Computed values

r²SCAN gives polar orthorhombic (Pca21) ZrO2 with Gd on 12.5% of the cation sites, Si on 6.25% of the cation sites and compensating vacancies on 3.12% of the O sites (stress-free, one quasi-random Zr26Gd4Si2O62 cell) (remark: not checked against measurements; the polar phase is strongly distorted) a mean optical permittivity of 4.76.

r2SCAN with half a core hole predicts that an O atom (neighbours Ga at 1.82 Å (which has 4 O), Ga at 1.91 Å (5 O), Ga at 1.93 Å (5 O); 2.64 Å from the defect) at an O vacancy (charge +2; the missing O was bonded to 3 Ga; nearest metals Ga at 2.6 Å, Ga at 2.8 Å, Ga at 2.8 Å, Ga at 3.0 Å and Ga at 3.2 Å) in amorphous-phase Ga<sub>2</sub>O<sub>3</sub> (1 eV broadening applied, energy calibrant: measured ZnO peak) (remark: not checked against measurements; a learned potential made the glass) has a peak cross-section of the O K-edge absorption (1st of 3 peaks) of 1.69 Mb, a peak cross-section of the O K-edge absorption (2nd of 3 peaks) of 0.74 Mb and a peak cross-section of the O K-edge absorption (3rd of 3 peaks) of 0.75 Mb.

PBEsol ΔSCF on r2SCAN+rVV10 geometries gives a C atom (in C5H2F6O2; bonded to 3 F and C; one of 2 alike) of reacted hexafluoroacetylacetone (enol) (turned into C6H5F6O2 (with CH3 from the slab, on Si)) on low-cristobalite SiO<sub>2</sub> (101) facet carrying trimethylsilyloxy groups at 2.4/nm² and OH at 2.4/nm² (adsorbate coverage of 0.61 per nm²) (remark: its lab check passed, but had no case like this; one of several forms of this termination; other products may be lower) a core-level C 1s binding energy (from the vacuum level of the adsorbate-free surface, calibrated to one measured line) of 297.00 eV.

harmonic transition-state theory on rev-vdW-DF2 gives the loss of one H atom from adsorbed N<sub>2</sub>H<sub>4</sub> to the Mo(110) surface, leaving NH<sub>2</sub>NH* and H*, at a NH precoverage of 12.5 per nm² (slab cell with a surface area of 1.12 nm²) (remark: this method missed its lab check on clean surfaces' barriers; the barrier may be too high, as the path starts above the reactants' lowest state) a log10 of the forward rate constant in s⁻¹ (200 °C) of 3.6, a log10 of the forward rate constant in s⁻¹ (300 °C) of 5.1, a log10 of the forward rate constant in s⁻¹ (400 °C) of 6.1 and a log10 of the backward rate constant in s⁻¹ (300 °C, per site at unit coverages) of -0.1.